Computed values

1. α-bismuth iron oxide, biaxial ε$_{∥}$ = +1%, (11$\bar{2}$0) plane: HISS net magnetization 0.00 Bohr magnetons per atom; vs observed: BiFeO3 (perovskite): saturation moment per atom = 0.01 μB (in a saturating field, 5 K, weak ferromagnetism of canted antiferromagnet, epitaxial film, SQUID magnetometry)
2. orthorhombic ordered EuS$_{0.5}$Te$_{0.5}$ [Pmc2$_{1}$, No. 26]: SevenNet-l3i5 (machine-learned potential) cell volume per atom 33.1 Å³ per atom
3. Mo6AlSi [P4/mmm]: DFT (r2SCAN) formation energy per atom 0.05 eV atom⁻¹
4. orthorhombic Ti$_{5}$In$_{3}$ [Cmmm, No. 65]: hybrid DFT (HSE06) N(E) within ~0.2 eV of E$_{F}$ 0.741 states/eV per atom